TaAl (Cmmm), (0 1 0) face, 10.5 Å thick film
functional: GGA-PBE
mean nearest-neighbour distance: 2.788 Å
slab thickness between the outermost nuclei: 8.395 Å
minimum nearest-neighbour distance: 2.747 Å

IrPt (C2/m), (1 0 0) face, 18.0 Å thick film
functional: GGA-PBE
mean nearest-neighbour distance: 2.696 Å
slab thickness between the outermost nuclei: 15.93 Å
minimum nearest-neighbour distance: 2.648 Å